1. amorphous In-Ga-Zn oxide (In:Ga:Zn = 1:1:2), Ga atom (neighbours O at 1.81, 1.86, 1.87 and 1.88 Å; nearest metal Ga at 3.06 Å; 2.45 Å from the defect) at interstitial H (charge +1; as a hydroxyl; nearest metals Ga at 2.5 Å, Zn at 2.6 Å, Ga at 2.7 Å, In at 2.7 Å and In at 2.8 Å): HSE06 on r2SCAN geometries (remark: such values missed their lab check; a learned potential made the glass; includes a lasting rearrangement of the glass) quadrupole coupling C_Q of ⁷¹Ga -12.1 MHz, field-gradient asymmetry η 0.68